{"compound": "KNaH4N2", "space_group": "Pm", "system": "at 4.5 GPa", "method": "LDA", "remark": "doubtful: the cell isn't fully relaxed", "average volume per atom [Å³ per atom]": 9.1}